Calculated properties

formula, space group, case, functional, remark, vacuum work function [eV], observed
orthorhombic La3Pb7 intermetallic, Cmmm, "(010) surface plane, slab thickness = 13.0 Å", DFT (LDA), -, 3.55, -
orthorhombic ordered Zr0.5Ti0.5Si (100) surface, Pmn21, slab thickness = 3.7 Å, optB88-vdW, -, 4.23, -
rhombohedral GaSbTe3, R3m, "two-dimensional crystal, 3-layer", PBE+D3(BJ), doubtful, 4.92, -
ruthenium metal (10-10) surface, -, slab thickness = 18.6 Å, DFT (r2SCAN), -, 4.76, "work function = 4.6 eV (single crystal, (10-10) face, recommended from several methods)"